Simulation summary

r²SCAN run on KAgFe2S4 (space group Pc, monoclinic) finished: formation energy = -0.68 eV/atom
r²SCAN run on Sr2Mg3O5 (space group C2/m, monoclinic) finished: volume = 12.6 Å³/atom
r²SCAN run on AgRhTe2 (space group R3m) finished: formation energy = -0.26 eV/atom
r²SCAN run on Ta24Os5Au3 (space group C222) finished: formation energy = -0.29 eV/atom
HSE run on Cs2Na2Tc2O3(PO4)2 (space group P-1) finished: volume = 15.6 Å³/atom
r²SCAN+rVV10 run on Be3Sb2P4 (space group P2_1/m, monoclinic) finished: magnetic moment = 0.00 μB/atom
r²SCAN+rVV10 run on MgHg3O4 (space group C2, monoclinic) finished: volume = 14.2 Å³/atom
r²SCAN+U run on Hf2TiO5 (space group P2_1/c, monoclinic) finished: formation energy = -3.49 eV/atom
r²SCAN run on Sc3O4 (space group P-3m1, trigonal) (remark: the magnetic order is undecided) finished: largest atomic moment = 0.12 μB, magnetisation = 0.07 T, size of the spin polarisation at Fermi level = 26 %
r²SCAN+U+rVV10 run on CrC3O6 (space group R-3c, rhombohedral) finished: largest atomic moment = 2.43 μB, magnetisation = 0.00 T, lead of parallel spins over the best other order = -9 meV per magnetic atom
HSE run on SrCr2Te4 (space group Imma, orthorhombic) finished: theoretical least direct gap = 0.80 eV
r²SCAN run on GaTa3N6 (space group Pna2_1, orthorhombic) finished: volume = 11.7 Å³/atom
r²SCAN run on Fe3Co3N2 (space group P321) finished: largest atomic moment = 2.66 μB, magnetisation = 0.00 T, size of the spin polarisation at Fermi level = 0.00 %, lead of parallel spins over the best other order = -39 meV per magnetic atom
r²SCAN run on Co2C (space group Pnnm) finished: largest atomic moment = 0.69 μB, magnetisation = 0.00 T, size of the spin polarisation at Fermi level = 0.00 %, lead of parallel spins over the best other order = -19 meV per magnetic atom
the learned potential PET-MAD, at its own relaxed structure and not DFT's run on Ba3Bi4 (space group Cmcm, orthorhombic) finished: volume in a learned potential, at its own relaxed structure = 39.93 Å³ per atom, formation energy in a learned potential, at its own relaxed structures = -0.986 eV per atom, energy above rivals in a learned potential, at its own relaxed structures = 21 meV per atom
r²SCAN run on ScSi2O6 (space group P2/c) finished: volume = 13.2 Å³/atom